{"formula": "Co-Pt compound CoPt5", "sg": "Cmmm", "xc": "PET-OMat-S (machine-learned potential)", "remark": "without LO-TO splitting", "highest-frequency Γ mode without LO–TO splitting [cm⁻¹]": 185}
{"formula": "C16H4Cl4Bi4", "sg": "P-1", "xc": "LDA", "remark": "doubtful: it includes the strain energy of another functional's geometry", "heat of formation [eV per atom]": 0.40}
{"formula": "scandium tantalum oxide (ScTa3O9)", "sg": "Pnma", "xc": "r2SCAN", "static dielectric constant": 49.2}
{"formula": "manganese monotelluride (MnTe)", "sg": "F-43m", "case": "+1.5% biaxial strain in the (111) plane", "experiment": "MnTe (zincblende, F-43m): band gap 3.2 eV (film)", "xc": "PBEsol+DMFT", "computed bandgap [eV]": 0.60}
{"formula": "Cr2MoCu12", "sg": "I4/m", "xc": "LDA", "magnetic moment per atom [μ_B/atom]": 0.47}
{"formula": "Ba6Re2N6O", "sg": "R-3", "xc": "HSE06", "maximum local spin moment [μB]": 0.001}
{"formula": "V-Hg compound VHg", "sg": "Pm-3m", "xc": "r2SCAN", "remark": "not the ground state; doubtful", "heat of formation [eV per atom]": 0.34}
{"formula": "strontium gold zinc arsenide (Sr3Au2Zn2As4)", "sg": "P-3m1", "xc": "PET-MAD-S 1.6 (machine-learned potential)", "lowest zone-centre optic mode frequency (negative when imaginary) [cm⁻¹]": 35.73}